Simulation summary

crystal & system & method & cleaving energy [J/m²] \\
\hline
2H-cadmium iodide & two-dimensional (2D) nanosheet, 2-layer slab & PBEsol+D3(BJ) & 0.41 \\